compound  case  method  remark  result
gas-phase reaction AlMeCl2(NCMe) → AlMeCl2 + MeCN  NCMe: acetonitrile  PBE0-D3(BJ)  this method missed its lab check  BDE at 298 K 99.9 kJ mol⁻¹; reaction entropy at 298 K and 1 bar 133 J/(mol K)
gas-phase reaction GaF3 → GaF2 + F  -  r2SCAN-D4//PBE0-D3(BJ)  not checked against measurements  BDE at 298 K 491.0 kJ mol⁻¹